crystal, space group, system, theory, elastic strain energy [meV/atom], half-trace of the in-plane stress tensor (compression negative) [GPa]
NaZn2GaO4, I-42m, "+2% biaxial strain in the (110) plane, other dimensions held", DFT (LDA), 7.804, 5.105